BaBi2Se6 [P-31m]; MACE-MPA-0 (machine-learned potential); ΔHf -0.5 eV/atom